Computed values

Q: What does HSE06 give for ZrTiGe (I4/mmm)?
A: The N(E) within ~0.4 eV of EF is 0.751 states/eV per atom.

Q: What does HSE06 give for a (11-20)-oriented CaAg2S2 surface (P-3m1) (6.2 Å film)?
A: The γ_surf is 0.6 J m⁻².